First-principles data

We ran r2SCAN on the (110) surface of Nd2Ir2O7 in Imm2 and found that its workfunction is 4.55 eV.
When the (100) surface of Cs2Sr3Ti4O11F2 in Fmm2 is calculated with r²SCAN+rVV10, the surface energy per unit area is 0.19 J m⁻².
We ran r2SCAN on InSi18As6 in P-31m and found that its cell volume per atom is 22.9 Å³ per atom.
When CsTi3Sb3 in C2/m is calculated with r²SCAN+rVV10, the ΔE_f is -0.57 eV per atom.